Simulation summary

When the point defect Ir_i in monoclinic hafnium oxide (charge 0, spin 1/2, about C1 symmetry, nucleus: Hf with 7 O at 2.09 to 2.27 Å and 1 Ir at 2.55 Å, 2.55 Å from the atom with the most spin) is calculated with PBEsol on HSE06 geometries (remark: hardly checked against measurements for such a metal; this charge is never the stable one; the isotropic part lacks core polarization), the isotropic component of the ¹⁷⁷Hf hyperfine tensor is 21.6 MHz and the ¹⁷⁷Hf anisotropic hyperfine parameter b (A∥ = a + 2b) is 4.93 MHz.
We ran r2SCAN+rVV10 on rev-vdW-DF2 geometries on an ordered monolayer of the carboxylic acid C13H26O2 (R-COOH → RCOO* + ½ H2, R = dodecyl) on clean Al(111) (4.15 × 10¹⁴ molecules/cm², 2 per cell) (remark: not checked against measurements; a thicker slab binds a little more weakly) and found that its reaction energy per molecule relative to the uncoated surface and gas-phase molecules (negative = favorable) is -2.72 eV.
When a Zn atom (bonded to 4 O; 3.25 Å from the defect) at an O vacancy (charge +2; the missing O was bonded to 3 In and 1 Zn; nearest metals In at 2.2 Å, Zn at 2.4 Å, In at 2.4 Å, In at 2.5 Å and Zn at 2.8 Å) in In-Ga-Zn oxide (amorphous, 2:1:3 metal atomic ratio) is calculated with LAK on r2SCAN geometries (remark: such values missed their lab check; a learned potential made the glass; the sign means little, as η is near 1), the electric quadrupole interaction constant C_Q(⁶⁷Zn) is 27.3 MHz.
When the B_Si–P_Si complex in hafnium silicate [I4_1/amd] (energetically preferred configuration in each charge state) is calculated with HSE06 hybrid DFT (remark: the supercell may bias an open shell's anisotropy; not checked against measurements), the (+1/0) charge transition level above the VBM at -1.5% hydrostatic volume change is 0.916 eV, the (+1/0) charge transition level above the VBM at +1.5% hydrostatic volume change is 0.971 eV, the (+1/0) charge transition level above the VBM at -2% biaxial strain in the (001) plane is 0.855 eV, the (+1/0) charge transition level above the VBM at +2% biaxial strain in the (001) plane is 1.017 eV, the Fermi level above EV at which the stable charge state changes between +1 and 0, for the lowest-energy defect orientation at -1% strain under uniaxial stress along [100] is 0.954 eV and the Fermi level above EV at which the stable charge state changes between +1 and 0, for the lowest-energy defect orientation at +1% strain under uniaxial stress along [100] is 0.994 eV.
We ran DFT (PBEsol) on W at the Ir(111)‖3C-SiC(111) coincidence interface, SiC being Si-terminated (one solute atom per 0.77 nm², with SiC strained 1.9% and 1.9% to fit a 4:3 surface-cell match at 30° rotation) (remark: the same calculation in r2SCAN missed its lab check; an idealized interface, with no sites tried inside the SiC; the conductor would break within itself first) and found that its solute-induced change in the work of separation per solute atom in the Rice-Wang model, solute on the Ir side after fracture (negative = embrittling) is -0.26 eV.
When the reaction SiH3N(CH3)2* → SiH2N(CH3)2* + H* on Si-terminated tetragonal WSi2(112) precovered with 14.5 Si per nm² (1.24 nm² cell) is calculated with harmonic transition-state theory on RPBE//rev-vdW-DF2 (remark: the search may have missed a lower arrangement of the layer; may be too fast, as any rise to the separated fragments isn't counted), the log10 of the forward rate constant in s⁻¹ at 200 °C is 5.2, the log10 of the forward rate constant in s⁻¹ at 300 °C is 6.5, the log10 of the forward rate constant in s⁻¹ at 400 °C is 7.4 and the log₁₀ of the surface reaction probability per collision from the gas phase at 300 °C is -11.4.
We ran harmonic transition-state theory on optB88-vdW//rev-vdW-DF2 on the reaction Ni(tmeda)Cl2* → Ni(CH3N(CH2)CH2CH2N(CH3)CH3)Cl2* + H* on Ni/Si-terminated NiSi(111) precovered with 7.8 Ni per nm² (1.54 nm² cell, tmeda: tetramethylethylenediamine) (remark: the same calculation in rev-vdW-DF2 missed its lab check on clean surfaces' barriers; may be too fast, as any rise to the separated fragments isn't counted) and found that its log₁₀ of the surface reaction probability per collision from the gas phase at 300 °C is 0.0.
We ran rev-vdW-DF2 on the reaction Ni(EtCp)* + H* → Ni* + EtCpH* on Al-terminated NiAl(100) (EtCpH: 1-ethylcyclopentadiene) (remark: this method puts whole depositions too far uphill) and found that its surface reaction energy ΔE, each adsorbate in its own cell is 0.19 eV.
When the etch step *GaF + *N + HF(g) + H2O(g) → *GaF-F + *N-H + H2O(g), where F is shared with Ga (HF splitting its H-F bond over GaF and N, with H2O as the proton's relay) on GaN(0001) with three F for every four top Ga atoms (N site with initial N–Ga bond lengths of 1.95, 1.97, 1.98 and 1.99 Å, cell area 1.05 nm²) is calculated with r2SCAN+rVV10 (remark: other bonds change too; the polar slab has an unscreened field; the saddle covers only a later part of the step), the ZPE correction to the activation energy from the adsorbed state is -0.10 eV and the difference in zero-point vibrational energy between the transition state and the separated reactants is 0.12 eV.
We ran HSE06 at r2SCAN's lattice on Ga on As's site next to O on As's site in zinc-blende GaAs [F-43m] (charge +1, C1 symmetry) (remark: the ground state's spin is unsure; the cell may be too small) and found that its average O–Ga bond length (3 bonds of the defect O, 64-site supercell, single k-point) is 1.985 Å.
When the reaction HCl(g) → Cl(surface) + 1/2 H2(g) on half-monolayer (2×1)-O structure on W(110), with O in threefold-coordinated hollows, after adsorbing Cl at an areal density of 10.6 × 10¹⁴ cm⁻² (A = 1.13 nm² per surface cell) is calculated with RPBE//r2SCAN+rVV10 (remark: r2SCAN+rVV10 missed its lab check; a rebuilt layer, which a real surface needn't reach), the mean reaction energy between zero coverage and this coverage is -0.18 eV.
We ran RPBE//rev-vdW-DF2 on the reaction Al(dmap)Cl* → AlCl* + dmap* on Al-terminated Ni2Al3(10-11) (dmap: 1-dimethylamino-2-propoxide) (remark: DFT didn't follow the whole path) and found that its transition-state energy relative to the adsorbed reactant is 1.29 eV.